Simulation summary

Pca2₁ Hf₀.₂₅Zr₀.₇₅O₂ with 6.25% Mg on cation sites, compensated by vacancies on 3.12% of O sites, mechanically free, single Zr₂₃Hf₇Mg₂O₆₂ SQS, monodomain, long axis as 1, polarization as 3, sign of P taken from the fluorite reference | r²SCAN (remark: not checked against measurements) | elastic stiffness constant C44: 73 GPa | elastic stiffness constant C55: 71 GPa | elastic stiffness constant C66: 98 GPa
Si- and Sn-codoped o-ZrO₂ (Pca2₁), Si at 3.12% and Sn at 3.12% of the cation sublattice, mechanically free, single Zr₃₀SiSnO₆₄ SQS, monodomain, long axis as 1, polarization as 3, sign of P taken from the fluorite reference | LDA (remark: not checked against measurements) | elastic stiffness constant C44: 80 GPa | elastic stiffness constant C55: 75 GPa | elastic stiffness constant C66: 113 GPa
Mg- and Nb-codoped o-ZrO₂ (Pca2₁), Mg at 6.25% and Nb at 12.5% of the cation sublattice, mechanically free, single Zr₂₆Nb₄Mg₂O₆₄ SQS, monodomain, long axis as 1, polarization as 3, sign of P taken from the fluorite reference | LDA (remark: not checked against measurements) | elastic stiffness constant C44: 79 GPa | elastic stiffness constant C55: 84 GPa | elastic stiffness constant C66: 120 GPa
Pca2₁ Hf₀.₂₅Zr₀.₇₅O₂ with 6.25% Ga on cation sites, compensated by vacancies on 1.56% of O sites, mechanically free, single Zr₂₃Hf₇Ga₂O₆₃ SQS, monodomain, long axis as 1, polarization as 3, sign of P taken from the fluorite reference | LDA (remark: not checked against measurements) | elastic stiffness constant C44: 70 GPa | elastic stiffness constant C55: 66 GPa | elastic stiffness constant C66: 106 GPa
polar orthorhombic (Pca21) ZrO2 with Zn on 6.25% of the cation sites and Mo on 6.25% of the cation sites, stress-free, one quasi-random Zr28Zn2Mo2O64 cell, single domain, axis 1 the long one and 3 along the polarization as counted from fluorite | LDA (remark: not checked against measurements) | elastic stiffness constant C44: 76 GPa | elastic stiffness constant C55: 80 GPa | elastic stiffness constant C66: 103 GPa
polar orthorhombic (Pca21) HfO2 with S on 3.12% of the anion sites, stress-free, Hf32O62S2 cell, single domain, axis 1 the long one and 3 along the polarization as counted from fluorite | r²SCAN (remark: not checked against measurements) | elastic stiffness constant C44: 84 GPa | elastic stiffness constant C55: 92 GPa | elastic stiffness constant C66: 133 GPa
La- and Mo-codoped o-Hf₀.₅Zr₀.₅O₂ (Pca2₁), La at 12.5% and Mo at 6.25% of the cation sublattice, mechanically free, single Hf₁₃Zr₁₃La₄Mo₂O₆₄ SQS, monodomain, long axis as 1, polarization as 3, sign of P taken from the fluorite reference | LDA (remark: not checked against measurements) | elastic stiffness constant C44: 66 GPa | elastic stiffness constant C55: 59 GPa | elastic stiffness constant C66: 97 GPa
Y- and P-codoped o-HfO₂ (Pca2₁), Y at 6.25% and P at 6.25% of the cation sublattice, mechanically free, single Hf₂₈Y₂P₂O₆₄ SQS, monodomain, long axis as 1, polarization as 3, sign of P taken from the fluorite reference | r2SCAN+rVV10 (remark: not checked against measurements) | elastic stiffness constant C44: 62 GPa | elastic stiffness constant C55: 34 GPa | elastic stiffness constant C66: 84 GPa